Formula; Case; Functional; Remark; Initial-state In 1s core-level binding energy shift relative to the In average in the defect-free film [eV]; ΔE_B(In 1s, initial state) with respect to the same site in the defect-free cell [eV]
amorphous In-Zn oxide (In:Zn = 5:1); "In atom (bonded to 5 O; 2.84 Å from the defect) at interstitial H (charge +1; as a hydroxyl; nearest metals In at 2.6 Å, In at 2.7 Å, In at 2.7 Å, In at 2.8 Å and In at 2.8 Å)"; DFT-r2SCAN; "not checked against measurements; a learned potential made the glass; without the cell's charged background, about 0.2 eV higher per unit of positive charge; with the core hole its sign may differ"; 0.24; -0.12